{"compound": "transition state for conversion of B(CH3)(OCH3)2 and CH3OH into B(OCH3)3 and CH4 by homogeneous vapor-phase protonolysis", "system": "singlet reaction channel", "method": "ωB97X-D3(BJ)", "r(B–C) for the bond being broken [Å]": 1.86, "bond order (Mayer) of the B–C bond undergoing cleavage": 0.72, "r(H–O) for the bond being broken [Å]": 1.18, "bond order (Mayer) of the H–O bond undergoing cleavage": 0.45, "bond-forming B···O distance [Å]": 1.58, "Mayer's bond order for the nascent boron-oxygen bond": 0.69}